Q: What does PBEsol on HSE06 geometries give for a V_O center in periclase (magnesium monoxide) (charge +1, spin 1/2, about Oh symmetry, nucleus: Mg with 6 O at 2.09 to 2.14 Å, 2.91 Å from the atom with the most spin, mean of 24 alike) (remark: the isotropic part lacks core polarization)?
A: The isotropic hyperfine constant a(²⁵Mg) is -0.65 MHz and the ²⁵Mg axial hyperfine parameter b (A∥ = a + 2b) is -0.05 MHz.

Task: estimate the DD-PBE0 on HSE06 geometries result for a nearest-neighbor Mg_Si–V_O pair in quartz (silicon(IV) oxide) (P3_221) (charge -1, spin 1/2, about C1 symmetry, nucleus: Mg with 3 O at 1.82 to 1.85 Å, part of the defect, 3.22 Å from the atom with the most spin) (remark: the isotropic part lacks core polarization).
Answer: isotropic hyperfine constant a(²⁵Mg) -2.61 MHz and ²⁵Mg axial hyperfine parameter b (A∥ = a + 2b) -0.80 MHz